Simulation summary

| formula | symmetry | system | functional | remark | result | measured |
|---|---|---|---|---|---|---|
| YScZnIn | F-43m, cubic | - | HSE | - | density of states N(E) averaged over approximately E_F ± 0.2 eV 0.521 states/eV per atom; average electron speed at the Fermi level 4.465 10⁵ m/s | - |
| Pb3STeSe | C2/m, monoclinic | - | PET-OMat-S (machine-learned potential) | - | formation energy per atom -0.5 eV per atom | - |
| NaInO2 | I-42d, tetragonal | - | r²SCAN | - | calculated E_g 1.9 eV | NaInO2 (R-3m): band gap = 3.9 eV (powder) |
| Sr3CaSe8 | P2, monoclinic | uniaxial [001] strain of +1.6% | GGA-PBEsol | - | E_strain 0.529 meV/atom; uniaxial stress (tension positive) 0.388 GPa | - |
| Co2Sn3Si | Pn-3m, cubic | - | DFT-LDA | - | bulk elastic modulus 125 GPa | - |
| AuB | I4/mmm, tetragonal | - | HSE | - | calculated E_g 0.0 eV | - |
| Ag2ZnGeS3Se | Cm, monoclinic | - | HSE | - | mass density 4.870 g/cm^3; ⟨d_NN⟩ 2.349 Å; a 7.746 Å; b 7.621 Å; lattice parameter c 7.225 Å; ∠(a, c) of the conventional cell 122.3 degrees | - |
| ScAl3N4 | R3m | +0.75% biaxial strain in the (0001) plane | vdW-DF | - | calculated E_g 3.2 eV | - |
| K2SeI4 | I4/mmm, tetragonal | [001], [110] shear strain component = +3.38% | r2SCAN-L | - | E_strain 0.593 meV/atom; σ_shear 0.129 GPa | - |
| ScBiSb2Se2Te4 | Pm, monoclinic | - | SevenNet-0+D3(BJ) (machine-learned potential) | - | Hill shear modulus 10.10 GPa; VRH-averaged elastic modulus E 27.72 GPa; maximum zone-centre vibrational frequency of the computational cell 189.8 cm^-1; energy relative to the composition-weighted average of ScSb3Se2Te4 and ScBi3Se2Te4 in their Pm forms -1.669 meV/atom; Hill-averaged Poisson ratio 0.372 | - |
| RbPtO6I | P312, trigonal | lattice fixed to that of KPtO6I | mTASK | - | calculated min. direct gap 3.043 eV | - |
| Au2Se | P-3m1, trigonal | - | HSE03 | - | density of states N(E) averaged over approximately E_F ± 0.2 eV 0.459 states/eV per atom; average electron speed at the Fermi level 8.989 10⁵ m/s | - |
| Mg3Hg3S4Se2 | P3m1, trigonal | - | GGA-PBEsol | without LO-TO splitting | highest-frequency Γ mode without LO–TO splitting 360 cm^-1 | - |
| InAlP2 | I-42d, tetragonal | under biaxial strain of +3% in the (001) plane | GGA-PBEsol | - | E_strain 12.41 meV/atom; average in-plane stress (tensile positive) 2.911 GPa | - |
| Ag2CdSiSSe3 | Cm, monoclinic | - | PET-OMat-S (machine-learned potential) | - | formation energy per atom -0.4 eV per atom | - |
| LaCuSn3 | I4mm | - | GGA-PBEsol | - | formation energy per atom -0.4 eV per atom | - |
| VMo | Cmmm, orthorhombic | - | PBEsol+DMFT | - | long-time d-shell moment in the paramagnet (maximum over sites) 0.185 μB; max. instantaneous d moment 1.863 μB; mass enhancement factor 1.208 | - |
| In5GaAs3P3 | P3m1, trigonal | - | GGA-PBEsol | - | elastic constant C44 26.86 GPa; Hill-averaged Poisson ratio 0.291; Vickers hardness (empirical model) 4.526 GPa; polycrystalline longitudinal sound velocity 4.448 km s⁻¹; polycrystalline transverse sound velocity 2.415 km s⁻¹; Θ_D (elastic) 271.2 K | - |
| Ba2CuAu | R3m, rhombohedral | - | GGA-PBEsol | - | V/N 36 Å^3/atom | - |
| TaNb3Ni2 | Amm2, orthorhombic | under biaxial strain of -1.6% in the (100) plane | HISS | - | calculated E_g 0.0 eV | - |
| Li3TaSe3S | Cm, monoclinic | - | HSEsol | - | V/N 24 Å^3/atom | - |
| YCu2Ga3 | P6/mmm | - | GGA-PBEsol | - | density of states N(E) averaged over approximately E_F ± 0.2 eV 0.274 states/eV per atom; Hill shear modulus 54.57 GPa; VRH-averaged elastic modulus E 139.4 GPa; elastic constant C11 160.5 GPa; elastic constant C12 73.31 GPa; elastic constant C13 68.91 GPa | - |
| Mg3Zn2Te5 | I-4m2, tetragonal | +2.25% uniaxial deformation along [001], cell otherwise fixed | GGA-PBEsol | - | lowest Γ-point phonon frequency excluding acoustic modes (imaginary reported as negative) 32.34 cm^-1; average ε_∞ 6.840; orientationally averaged refractive index in the long-wavelength limit 2.615; double refraction (n_e − n_o) -0.031 | - |
| TiW2CN2 | P3m1, trigonal | - | AM05 | - | density of states N(E) averaged over approximately E_F ± 0.2 eV 0.371 states/eV per atom | - |